* Mg1 Rb1 S3 Sm1 (P2_1/m), Rb 3d5/2 core level: HSE binding energy relative to the valence band maximum 107.52 eV
* Al3 Ca1 La1 O7 (P2_1): r²SCAN enthalpy of formation -3.44 eV/atom
* O6 Sn5 (P2_1/c): r2SCAN+SOC intrinsic charge-carrier density (n_i, 900 K) 3.3e+15 per cm³
* Co2 O3 Te1 (C2/c), calculated at 300 K: r2SCAN+U median group velocity v_g of the heat carriers in the most thermally resistive direction 1.1 km/s, median phonon lifetime (heat-carrying modes, minimum-κ direction) 5.0 ps